Simulation summary

formula	space group	method	result	measured
PaAgNa2Br8	P2/m, monoclinic	DFT-r2SCAN	r2SCAN band gap before spin-orbit correction 0.83 eV	-
Os2Mg4LiH13	P63/mmc, hexagonal	GW (G0W0 from r2SCAN)	calculated energy band gap 5.10 eV	-
Ir2EuSr7O12	R32, rhombohedral	DFT-r2SCAN	magnetic moment per atom 0.32 Bohr magnetons per atom	-
AlIn2Ag4Sr	R-3m, rhombohedral	DFT-r2SCAN	magnitude of e²qQ/h at the In site 114 MHz; highest zero-field quadrupole resonance frequency of the In nuclei 18.9 MHz; V_zz at the Al nucleus 0.04 ×10²¹ V/m²	-
Y3Sc2Ga3O12	Ia-3d	DFT-r2SCAN	distance to the convex hull 0.0 meV atom⁻¹; cohesive energy E_c 6.41 eV atom⁻¹; density 5.18 g/cm³	density = 5.2 g/cm³ (garnet, single crystal, undoped)
Ga2PtZr2	P4/mbm, tetragonal	DFT-r2SCAN	ΔE_f -0.92 eV atom⁻¹	-
Li6NBr2Cl	I4/m, tetragonal	DFT-r2SCAN	effective mass of electrons 0.39 m_0	-
BiAlS	C2/m	r2SCAN+rVV10	second-order elastic constant C44 2.1 GPa; second-order elastic constant C55 8.7 GPa; second-order elastic constant C66 8.5 GPa; second-order elastic constant C15 -8.0 GPa; second-order elastic constant C25 0.7 GPa; second-order elastic constant C35 3.4 GPa	-